crystal; space group; theory; V/N [Å³ per atom]
trigonal Ca3Ga3O14SbSi2; P321, #150; DFT-PBEsol; 12.3